DFT results

compound & space group & system & functional & Seebeck coefficient with 10¹⁹ electrons per cm³ at 300 K by AMSET [μV/K] \\
\hline
BiB$_{3}$O$_{3}$S$_{3}$ & R3 & temperature: 300, carriers: electrons, doping: 19 & AMSET in r²SCAN with spin-orbit coupling & -271 \\